DFT results

formula  system  method  remark  result
MoO$_2$Cl$_2$ on an a-HfO$_2$ slab with a surface density of 6.7 F per nm²  molecularly adsorbed at 0.84 per nm²  r2SCAN+rVV10  one small patch, and a learned potential made the glass; the surface is metastable, as it has a lower form; at best metastable, as a reacted form is lower in r2SCAN+rVV10  closest bonding distance of adsorbate O to surface Hf 2.28 angstrom; closest bonding distance of adsorbate Mo to surface F 2.18 angstrom; largest-magnitude change in Mo-O bond length on adsorption (signed) 0.040 angstrom; largest-magnitude change in Mo-Cl bond length on adsorption (signed) -0.019 angstrom
CO2 adsorbed on Hf/N-terminated HfN(100)  -  rev-vdW-DF2  the program warned about an electronic state  shortest interfacial O–Hf bond, adsorbate O to surface Hf 2.27 angstrom; shortest interfacial C–Hf bond, adsorbate C to surface Hf 2.29 angstrom; d(O–C) in the adsorbate 1.27 angstrom
SiHOCH$_3$ bound to the Si-terminated (210) face of HfSi (unit cell with b < c < a)  -  rev-vdW-DF2  -  shortest interfacial O–Hf bond, adsorbate O to surface Hf 2.17 angstrom; minimum Si(ads)-Si(surf) bond distance 2.45 angstrom; shortest interfacial Si–Hf bond, adsorbate Si to surface Hf 2.63 angstrom; d(C–H) in the adsorbate 1.10 angstrom; d(C–O) in the adsorbate 1.44 angstrom; d(O–Si) in the adsorbate 1.81 angstrom